Calculated properties

crystal  symmetry  system  functional  remark  result
pristine α-Al<sub>2</sub>O<sub>3</sub>(1-102)  -  etch step Cl2(g) → Cl (on 1 Al) + Cl (on 1 O) (Cl2 breaking its Cl-Cl bond), 1.22 nm² surface cell  transition-state theory on RPBE//r2SCAN+rVV10  not checked against measurements; a lower path may exist  log base 10 of the number of barrier crossings per second per open site from the gas at 250 °C and 1 Torr -3.7; log base 10 of the number of barrier crossings per second per open site from the gas at 600 °C and 1 Torr -1.3; log₁₀ of the surface reaction rate constant k (s⁻¹) from the adsorbed state at 25 °C 0.0; log₁₀ of the surface reaction rate constant k (s⁻¹) from the adsorbed state at 250 °C 5.2
Ru substituting for Mo at the tetragonal MoSi<sub>2</sub>(110)/Ti-terminated TiN(111) coincidence interface  -  area per solute 0.71 nm², supercell with 4:9 surface cells, rotation angle 0.1°, in-plane strains in TiN of 0.9% and 0.6%  r2SCAN meta-GGA  this method missed its lab check; an idealized interface, with no sites tried inside the TiN; the conductor would break within itself first  free-surface minus interface segregation energy per solute atom (Rice-Wang, negative = embrittling), with the solute on the TiN fracture surface 2.22 eV; solute-induced change in the work of separation per unit area, with the solute left on the TiN fracture surface 0.50 J m⁻²
HfO2  Pca21  F on O's site next to Mg on Hf's site, charge 0, spin 1/2, on the O site with 3 Hf at a mean 2.10 Å, about C1 symmetry, nucleus: O with 1 Mg at 2.10 Å and 2 Hf at 2.24 to 2.27 Å, with the most spin  PBEsol on HSE06 geometries  this charge is never the stable one; the electron may be partly the host's own  ¹⁷O Fermi contact term -23.7 MHz; ¹⁷O dipolar hyperfine coupling T (A∥ = a<sub>iso</sub> + 2T) -90.7 MHz; ¹⁷O quadrupolar coupling constant C<sub>Q</sub> -9.62 MHz; atomic spin population (Voronoi partitioning) 0.615 electrons
gaseous HOBr  -  name: hypobromous acid  binary-encounter-Bethe (BEB) theory on G0W0 levels//ωB97X-D3(BJ)  this method missed its lab check  maximum total EI cross section 6.04 Å²
product complex of the gas-phase ligand exchange Ti(N(CH3)2)2Cl2 + Al(CH3)3 → Ti(N(CH3)2)(CH3)Cl2 + Al(N(CH3)2)(CH3)2  -  singlet state  ωB97X-D3(BJ)  -  entropy change from the isolated reactants at 298 K and 1 bar -235.6 J/(mol K); additional inter-reactant N–Al bond distance 1.94 Å; Mayer bond order for the additional inter-reactant N-Al bond 0.56; sum of Hirshfeld charges on the atoms of the first reactant 0.03 e
MgO  Fm-3m  B on Mg's site next to Li on Mg's site, charge -1, spin 1/2, about Cs symmetry, nucleus: Mg with 6 O at 2.04 to 2.14 Å and 1 B at 2.51 Å, 2.51 Å from the atom with the most spin, mean of 2 alike  PBEsol on HSE06 geometries  the isotropic part lacks core polarization  isotropic HFCC of magnesium-25 -6.80 MHz; b(²⁵Mg) = (A∥ − a)/2 -0.12 MHz
hydrolytic cleavage of the germanium–oxygen bond of the SiGe model compound GeH(SiH<sub>3</sub>)<sub>2</sub>-OH by H2O in an aqueous medium  -  in neat water with 3 additional explicit waters, associative route  LC-ωPBE-D3(BJ)/SMD//B3LYP-D4  this method missed its lab check  Gibbs free energy barrier at 25 °C (largest rise from the reactants or any preceding minimum) 103.2 kJ mol⁻¹; log10 of the pseudo-first-order Eyring rate constant per bond in s⁻¹ at 25 °C in pure water -5.3
m-zirconia  -  vacancy–Ta defect pair (V<sub>O</sub>–Ta<sub>Zr</sub>), charge 0, spin 1/2, on the O site with 4 Zr at a mean 2.21 Å, about C1 symmetry, nucleus: Zr with 6 O at 2.04 to 2.31 Å, 3.32 Å from the atom with the most spin  HSE06 hybrid DFT  hardly checked against measurements for such a metal; the isotropic part lacks core polarization  ⁹¹Zr anisotropic hyperfine coupling constant b (A∥ = a + 2b) 2.14 MHz
anatase TiO<sub>2</sub> supercell of 16 formula units with 1 Y and 1 V substituting for Ti  -  relaxed to zero stress, lowest-energy configuration sampled  HSE06 on r2SCAN+rVV10 geometries  the same calculation in r2SCAN+rVV10 missed its lab check; the rutile cell can't hold a distortion that may lower it; these methods wrongly put other TiO2 phases below rutile  relative phase energy E − E(rutile) -84.9 meV per formula unit
V_O+H near the a-Al<sub>2</sub>O<sub>3</sub>/SnO(001) interface  -  2.7 Å from interface 1 on the SnO side  HISS  one site in one model; includes a wider rearrangement of the stack; an unsure charge correction; the passivant doesn't stay bonded at the defect; not checked against measurements  energy required to remove the H atom to a free neutral atom at fixed defect charge +1 2.18 eV
titanium disilicide  No. 63  C49-type, a < c < b, tensile loading in the [010] direction, all other stress components zero  r2SCAN meta-GGA  -  bond distance r_Ti–Si (bond with the largest elongation, ε<sub>tensile</sub> = 12.5%) 3.024 Å; bond distance r_Ti–Si (bond with the largest elongation, ε<sub>tensile</sub> = 15%) 3.075 Å; bond distance r_Ti–Si (bond with the largest elongation, ε<sub>tensile</sub> = 17.5%) 3.131 Å; bond distance r_Ti–Si (bond with the largest elongation, ε<sub>tensile</sub> = 20%) 3.193 Å; bond distance r_Ti–Si (bond with the largest elongation, ε<sub>tensile</sub> = 22.5%) 3.268 Å; bond distance r_Ti–Si (bond with the largest elongation, ε<sub>tensile</sub> = 23.8%) 3.308 Å
protolytic elimination of HCl from Nb(CH<sub>3</sub>)<sub>3</sub>Cl<sub>2</sub> + HCOOH to form Nb(HCOO)(CH<sub>3</sub>)<sub>3</sub>Cl in the gas phase  -  -  r2SCAN-D4//ωB97X-D3(BJ)  the same calculation in ωB97M-V missed its lab check on transition metals' reaction enthalpies  ΔH<sub>rxn</sub> at 298 K 13.3 kJ mol⁻¹
clean (001) surface of germanium with 2×1 periodicity  -  reaction SbH3(g) → SbH2* + H* (dissociative adsorption; SbH2 goes to the Ge atom and H to the Sn atom) at neighbouring atoms of two dimers in one row (bare Ge and bare Sn), 2.56 nm² surface cell  HSE06-D3(BJ)//r2SCAN+rVV10  r2SCAN+rVV10 missed its lab check on barriers; a barrierless path may exist  ΔE‡ (from the adsorbed state) 0.53 eV; E<sub>TS</sub> relative to separated reactants -0.48 eV; energy barrier of the reverse step 0.97 eV
amorphous In<sub>2</sub>O<sub>3</sub> with one O atom replaced by F  -  O site, host d(O–In) = 2.12, 2.12, 2.18, 2.25 Å, E<sub>F</sub> = E<sub>CBM</sub>, μ = ½E(F<sub>2</sub>) and ½E(O<sub>2</sub>)  DD-PBE0  a learned potential made the glass; not checked against measurements; one site in one model  formation energy in charge state +1 -1.23 eV
amorphous Ga-Zn oxide (Ga:Zn = 5:1)  -  Ga atom (neighbours O at 1.88, 1.88 and 1.94 Å; H at 1.61 and 2.03 Å; nearest metal Ga at 3.00 Å; 1.61 Å from the defect) at an O vacancy holding two H (charge +1; as two H on metals; the missing O was bonded to 2 Ga and 1 Zn; nearest metals Ga at 1.8 Å, Ga at 2.2 Å, Zn at 2.3 Å, Ga at 2.9 Å and Ga at 3.2 Å)  r2SCAN meta-GGA  a learned potential made the glass; the structure isn't a minimum in HSE06; this form is never the stable one in HSE06  site-projected s spin magnetisation (PAW sphere) -0.010 electrons; n<sub>p</sub>↑ − n<sub>p</sub>↓ within the atomic PAW sphere 0.000 electrons; on-site d spin population (PAW sphere) 0.022 electrons
clean (100) surface of TiN  -  Ni atom (in C5H5Ni; bonded to 5 C, and to N of the surface) of reacted NiCp2 (split into C5H5Ni (on N) and C5H5 (on Ti)), adsorbed at an areal density of 0.86/nm²  RPBE ΔSCF on r2SCAN+rVV10 geometries  not checked against measurements; other products may be lower; less sure for a transition metal in a compound  Ni 2p3/2 BE shift from Ni with 4 bonded C neighbors in Ni(CO)<sub>4</sub> vapor (WF of the adsorbate-free surface added) -6.30 eV